DFT results

Task: estimate the SCAN result for Se substituting for As in K3As [P63/mmc] (1 in 6) (remark: doubtful: the moment doesn't fit the electron count, so bands are partly filled on this k-mesh).
Answer: calculated E_LUMO − E_HOMO 0.000 eV